{"formula": "structurally distorted (100)-oriented cubic TaN with a bare surface", "case": "C atom (in C3H10NSi; bonded to 3 H and Si; one of 2 alike) of reacted SiMe3(NHSiMe3) (split into C3H10NSi (on Ta) and C3H9Si (on Ta)), adsorbed at a surface density of 0.65 × 10¹⁴ per cm²", "xc": "r2SCAN ΔSCF on r2SCAN+rVV10 geometries", "remark": "not checked against measurements; the thin slab distorts; the surface is metastable, as it has a lower form; the slab is probably too thin, so it may be 0.4 eV off; other products may be lower", "initial-state part of the C 1s shift (relative to C bonded to 3 H and Si in gaseous SiMe3(NHSiMe3), after adding the adsorbate-free surface's work function) [eV]": 0.16}
{"formula": "pristine ruthenium (0001) substrate", "case": "C atom (bonded to 3 H and O; one of 4 alike) of intact adsorbed Hf(OMe)4, adsorbed at a surface density of 0.99 × 10¹⁴ per cm²", "xc": "r2SCAN ΔSCF on r2SCAN+rVV10 geometries", "remark": "not checked against measurements", "initial-state part of the C 1s shift (relative to C bonded to 3 H and O in gaseous Hf(OMe)4, after adding the adsorbate-free surface's work function) [eV]": 1.17}